DFT results

When Au4Sr3Ba in Im-3m is calculated with r2SCAN meta-GGA, the bulk modulus is 42 GPa.
When Bi2PtPdSr in P21/m is calculated with r2SCAN+rVV10, the bulk modulus is 79 GPa.
We ran r2SCAN+U on CoP4O12 in P-1 and found that its bulk modulus is 14 GPa.
When CoSc4 in I4/m is calculated with r2SCAN meta-GGA, the bulk modulus is 63 GPa.
We ran r2SCAN+rVV10 on Ca3Te2 in R-3m and found that its bulk modulus is 31 GPa.
We ran r2SCAN meta-GGA on Ga4SnO8 in C2/m and found that its bulk modulus is 165 GPa.
We ran r2SCAN meta-GGA on CoZrGe2 in P4/nmm and found that its bulk modulus is 118 GPa.
When C14H10CdN12S2 in P21/c is calculated with r2SCAN+rVV10, the bulk modulus is 17 GPa.